First-principles data

Crystal; Case; Method; Remark; Result
clean Si(111)-2×2 with adatoms; band of the symmetric P-H stretch of PH2 bonded to Si (one mode per cell) at the reacting site after the step PH3(g) → PH2* + H* (at an adatom and the nearest rest atom (bare Si and bare Si)), cell area 1.5 nm²; DFT-PBEsol; "not checked against measurements; the product may have lower forms; rough, from few k-points"; IR intensity per cell summed over both in-plane directions 33 km/mol
gas-phase dissociative electron attachment e⁻ + GaEt → Ga⁻ + C2H5; -; CCSD(T)//ωB97X-D3(BJ); "not checked against measurements; an atom's spin-orbit lowering may be too small"; thermodynamic threshold energy at 0 K 2.18 eV